Calculated properties

gaseous CrI (name: chromium monoiodide) was studied in CCSD(T)//ωB97X-D3(BJ) (remark: not checked against measurements; probably a little low, as the bonds to iodine come out too short), where its EA (vertical) equals 1.25 eV.
gaseous IrBr (name: iridium monobromide) was studied in B2GP-PLYP-D3(BJ)//ωB97X-D3(BJ) (remark: not checked against measurements; includes a large, rough spin-orbit shift), where its EA (vertical) equals 1.75 eV.
Within PBE0-D3(BJ)//ωB97X-D3(BJ), gaseous Al(CF3)Cl2 (name: dichloro(trifluoromethyl)aluminium) (remark: not checked against measurements) is found to have an EA (vertical) of 0.33 eV, an AEA of 1.70 eV and an anion VDE of 2.86 eV.
gaseous IrH (name: iridium monohydride) was studied in ωB97M-V//ωB97X-D3(BJ) (remark: not checked against measurements; includes a large, rough spin-orbit shift), where its EA (vertical) equals 1.13 eV, its AEA equals 1.14 eV and its anion VDE equals 1.13 eV.
Within ωB97M-V//ωB97X-D3(BJ), gaseous Mo(MeCp)(CO)2(NO) (name: dicarbonyl(methylcyclopentadienyl)(nitrosyl)molybdenum) (remark: not checked against measurements) is found to have an EA (vertical) of 0.16 eV, an AEA of 0.81 eV and an anion VDE of 1.62 eV.
gaseous Rh(C4H6) (name: (butadiene)rhodium) was studied in B2GP-PLYP-D3(BJ)//ωB97X-D3(BJ) (remark: not checked against measurements; spin-contaminated), where its EA (vertical) equals 0.28 eV.
Within CCSD(T)//ωB97X-D3(BJ), gaseous Ir(NMe2) (name: (dimethylamido)iridium) (remark: not checked against measurements; spin-contaminated) is found to have an EA (vertical) of 0.90 eV.
gaseous CuF2 (name: copper difluoride) was studied in r2SCAN-D4//ωB97X-D3(BJ) (remark: not checked against measurements), where its EA (vertical) equals 3.29 eV, its AEA equals 3.32 eV and its anion VDE equals 3.56 eV.
Within r2SCAN-D4//ωB97X-D3(BJ), gaseous AlFI2 (name: fluorodiiodoaluminium) (remark: not checked against measurements) is found to have an EA (vertical) of 0.36 eV, an AEA of 1.68 eV and an anion VDE of 2.66 eV.
Within B2GP-PLYP-D3(BJ)//ωB97X-D3(BJ), gaseous TeI3 (name: tellurium triiodide) (remark: not checked against measurements; probably a little low, as the bonds to iodine come out too short) is found to have an EA (vertical) of 2.86 eV and an anion VDE of 3.76 eV.
Within ωB97M-V//ωB97X-D3(BJ), gaseous MnBr(CO)3 (name: bromotricarbonylmanganese) (remark: not checked against measurements) is found to have an EA (vertical) of 1.67 eV, an AEA of 1.95 eV and an anion VDE of 2.27 eV.
gaseous BiI3 (name: bismuth triiodide) was studied in B2GP-PLYP-D3(BJ)//ωB97X-D3(BJ) (remark: not checked against measurements; probably a little low, as the bonds to iodine come out too short), where its EA (vertical) equals 1.64 eV and its anion VDE equals 3.51 eV.
Within PBE0-D3(BJ)//ωB97X-D3(BJ), gaseous NiCp(OH) (name: (cyclopentadienyl)(hydroxo)nickel) (remark: not checked against measurements; the double hybrid and the other functionals disagree) is found to have an EA (vertical) of 0.55 eV, an AEA of 0.97 eV and an anion VDE of 1.56 eV.
Within B2GP-PLYP-D3(BJ)//ωB97X-D3(BJ), gaseous Mo(cod)(CO) (name: carbonyl(1,5-cyclooctadiene)molybdenum) (remark: not checked against measurements; an electronic state is unsure) is found to have an EA (vertical) of 0.28 eV.
Within B2GP-PLYP-D3(BJ)//ωB97X-D3(BJ), gaseous CoF(CO)3 (name: tricarbonylfluorocobalt) (remark: not checked against measurements; the double hybrid and the other functionals disagree; a ground state's spin is unsure; spin-contaminated) is found to have an EA (vertical) of -0.04 eV.
Within ωB97M-V//ωB97X-D3(BJ), gaseous VO2Br (name: bromodioxovanadium) (remark: not checked against measurements; unsure, as CCSD(T) disagrees) is found to have an EA (vertical) of 2.86 eV and an AEA of 3.25 eV.
Within B2GP-PLYP-D3(BJ)//ωB97X-D3(BJ), gaseous YI (name: yttrium monoiodide) (remark: not checked against measurements; spin-contaminated; probably a little low, as the bonds to iodine come out too short) is found to have an EA (vertical) of 0.50 eV and an anion VDE of 0.71 eV.
gaseous ScI2(OH) (name: hydroxodiiodoscandium) was studied in B2GP-PLYP-D3(BJ)//ωB97X-D3(BJ) (remark: not checked against measurements; probably a little low, as the bonds to iodine come out too short), where its EA (vertical) equals 1.17 eV and its anion VDE equals 1.59 eV.
Within ωB97M-V//ωB97X-D3(BJ), gaseous NiHI (name: hydridoiodonickel) (remark: not checked against measurements; probably a little low, as the bonds to iodine come out too short) is found to have an EA (vertical) of 2.49 eV and an anion VDE of 2.83 eV.
gaseous ZrCpBr2 (name: dibromo(cyclopentadienyl)zirconium) was studied in ωB97M-V//ωB97X-D3(BJ) (remark: not checked against measurements; spin-contaminated), where its EA (vertical) equals 0.83 eV.
gaseous GeH2I2 (name: diiodogermane) was studied in r2SCAN-D4//ωB97X-D3(BJ) (remark: not checked against measurements; probably a little low, as the bonds to iodine come out too short), where its EA (vertical) equals 0.50 eV and its anion VDE equals 2.80 eV.
gaseous ZnClI (name: chloroiodozinc) was studied in CCSD(T)//ωB97X-D3(BJ) (remark: not checked against measurements; probably a little low, as the bonds to iodine come out too short), where its EA (vertical) equals 0.34 eV and its anion VDE equals 2.30 eV.
Within B2GP-PLYP-D3(BJ)//ωB97X-D3(BJ), gaseous MoO2F2 (name: difluorodioxomolybdenum) (remark: not checked against measurements) is found to have an EA (vertical) of 0.74 eV, an AEA of 1.85 eV and an anion VDE of 2.44 eV.
gaseous MoCpF (name: (cyclopentadienyl)fluoromolybdenum) was studied in B2GP-PLYP-D3(BJ)//ωB97X-D3(BJ) (remark: not checked against measurements; spin-contaminated; an electronic state is unsure), where its EA (vertical) equals 0.22 eV.
gaseous PdBr (name: palladium monobromide) was studied in ωB97M-V//ωB97X-D3(BJ) (remark: not checked against measurements), where its EA (vertical) equals 2.03 eV, its AEA equals 2.07 eV and its anion VDE equals 2.08 eV.
Within ωB97M-V//ωB97X-D3(BJ), gaseous NI2 (name: nitrogen diiodide) (remark: not checked against measurements) is found to have an EA (vertical) of 2.09 eV, an adiabatic electron affinity (AEA) with the anion as a loose complex of fragments of 2.40 eV and an E(neutral) − E(anion) at the optimised anion geometry (weakly bound fragments) of 3.60 eV.
gaseous SiBr2 (name: dibromosilylene) was studied in B2GP-PLYP-D3(BJ)//ωB97X-D3(BJ) (remark: not checked against measurements), where its EA (vertical) equals 1.14 eV, its AEA equals 1.43 eV and its anion VDE equals 1.62 eV.
Within r2SCAN-D4//ωB97X-D3(BJ), gaseous LuCl (name: lutetium monochloride) (remark: not checked against measurements; includes a large, rough spin-orbit shift) is found to have an EA (vertical) of 0.55 eV.
gaseous RuI2(CO)2 (name: dicarbonyldiiodoruthenium) was studied in CCSD(T)//ωB97X-D3(BJ) (remark: not checked against measurements; probably a little low, as the bonds to iodine come out too short), where its EA (vertical) equals 2.30 eV and its anion VDE equals 4.19 eV.
Within r2SCAN-D4//ωB97X-D3(BJ), gaseous Co(SiCl3)(CO)3 (name: tricarbonyl(trichlorosilyl)cobalt) (remark: not checked against measurements) is found to have an EA (vertical) of 1.31 eV.
Within PBE0-D3(BJ)//ωB97X-D3(BJ), gaseous CuF(dmap) (name: (1-dimethylamino-2-propoxo)fluorocopper) (remark: not checked against measurements; the double hybrid and the other functionals disagree) is found to have an EA (vertical) of 0.99 eV and an anion VDE of 2.33 eV.
Within CCSD(T)//ωB97X-D3(BJ), gaseous MoCl4I (name: tetrachloroiodomolybdenum) (remark: not checked against measurements; probably a little low, as the bonds to iodine come out too short) is found to have an EA (vertical) of 3.75 eV and an anion VDE of 4.20 eV.